First-principles data

monoclinic Cu2Ni3Co2 (Cm, No. 8) by PET-OMat-S (machine-learned potential) => volume 11.1 Å³/atom
monoclinic ordered GeSe0.5Te0.5 (Cm, No. 8), -1% biaxial strain in the (010) plane by DFT (PBEsol) => volume 23.6 Å³/atom